Simulation summary

a-InGaZnO4 (cooling rate 3 K/ps), O atom (bonded to 2 Ga and 1 Zn; 2.71 Å from the defect) at interstitial H (charge -1; as H on metal; nearest metals Ga at 1.6 Å, In at 2.1 Å, Zn at 2.6 Å, Zn at 3.2 Å and Zn at 3.3 Å) | DFT (r2SCAN) (remark: not checked against measurements; a learned potential made the glass; usually not the lowest form at this charge; includes a lasting rearrangement of the glass; without the cell's charged background, about 0.2 eV higher per unit of positive charge; with the core hole its sign may differ) | initial-state O 1s binding-energy shift (relative to its element's mean in the defect-free film) -0.08 eV | initial-state O 1s binding-energy shift (relative to the same atom without the defect) -0.22 eV